Task: estimate the GGA-PBE result for InSc2N3 (P-3m1).
Answer: second-order elastic constant C33 365.6 GPa, second-order elastic constant C44 91.28 GPa, polycrystalline Poisson's ratio ν (Hill average) 0.245, longitudinal sound speed in the polycrystalline material 7.706 km s⁻¹, polycrystalline transverse sound velocity 4.480 km s⁻¹ and elastic Debye temperature θD 646.8 K

Q: What does LDA give for In2NAs (R3m)?
A: The volume is 21 Å3/atom.